Compound; Case; Functional; Remark; Result
bare RuAl(110); "Si atom (in BrSi; bonded to Br, and to 2 Ru of the surface) of reacted SiBr4 (split into BrSi (on Ru), 2 × Br (on Al and Ru) and Br (on Ru)), coverage 1.00 per nm²"; r²SCAN ΔSCF on r²SCAN+rVV10 geometries; "not checked against measurements; other products may be lower"; "core-level Si 2p3/2 binding-energy shift (relative to Si bonded to 4 Br in gaseous SiBr4, after adding the adsorbate-free surface's work function) -5.25 eV; initial-state part of the Si 2p3/2 shift (relative to Si bonded to 4 Br in gaseous SiBr4, after adding the adsorbate-free surface's work function) -2.29 eV; final-state (screening) part of the Si 2p3/2 shift (relative to Si bonded to 4 Br in gaseous SiBr4, after adding the adsorbate-free surface's work function) -2.96 eV"
baddeleyite-type hafnium oxide; Sn dopant on a Hf site paired with a vacancy on the O sublattice, at the O site with 3 Hf neighbors (average distance 2.08 Å), spin moment 0 μB in the +2 charge state and 1 μB in the +1 charge state, with the +2 charge state in a metastable structure; r2SCAN; "one charge is never the lowest (negative U); the host also self-traps holes; such energies were too low in their lab check"; "vertical emission energy if radiative (hole capture at charge +1) 0.98 eV; vertical photoionization energy (hole release from charge +2) 3.71 eV"
interstitial H in amorphous Ga-Zn oxide (Ga:Zn = 1:1); 162-atom sample no. 1, Fermi level at the conduction band minimum, against ½H2; HSE06; "a learned potential made the glass; not checked against measurements"; "formation energy at the most stable site (charge +1) -0.43 eV; formation energy at the most stable site (charge -1, counting only the hydride at -1) -0.19 eV"
single Si adatom on TiN(111) with 1 ML of O occupying the sites of the next N layer; -; r²SCAN+rVV10; an idealized termination; "distance to the nearest O atom (at its lowest site) 1.84 Å; height above the clean surface's outermost atom (at its lowest site) 1.23 Å; Bader charge (at its lowest site) 1.80 e; magnitude of its Hirshfeld spin moment (at its lowest site) 0.00 μB"
a free-standing (010) film of 6 cation layers cut from polar orthorhombic (Pca21) ZrO2; polar axis c, with 1 HF taken up on each face per 27 Å² cell; one-shot HSE06 on r²SCAN+rVV10 orbitals and geometries; "not checked against measurements; sensitive to the arrangement of H; the k-mesh can miss a band edge"; "ionisation energy (mean of both faces) 8.95 eV; electron affinity (mean of both faces) 3.29 eV; calculated band gap (counting any surface states) 5.66 eV"
gaseous WCl5Br; -; PBE0-D3(BJ); -; "W-Cl distance (centre to ligand) 2.283 Å; W-Br distance (centre to ligand) 2.439 Å; intrinsic atomic orbital charge on the central W 1.30 e; Bader charge on the central W 2.55 e"
reaction NiCl2* + SiCl3* → NiCl* + SiCl4* on Ni-terminated δ-Ni2Si(100) (axes b < a < c); -; optB88-vdW//rev-vdW-DF2; this method puts whole depositions too far uphill; reaction energy (each species adsorbed separately) 0.97 eV
C vacancy near the interface of SiO2 on 4H-SiC(1-100); on the 4H-SiC side, 5.6 Å from interface 1, site with 4 Si nearest neighbors; HSE06; "one site in one model; a metastable level; not converged with the cell's size; an unsure charge correction; this method missed its lab check; includes rebonding"; "vertical level above valence band of 4H-SiC (charge -1 to -2) 3.38 eV; relaxation energy after the vertical transition (charge -1 to -2) 1.16 eV; mass-weighted displacement ΔQ between the charge states (-1/-2) 11.6 amu^½ Å"